Calculated properties

KSb4F13 (No. 87)
functional: r2SCAN+rVV10
share of Sb s in the valence edge: 33 %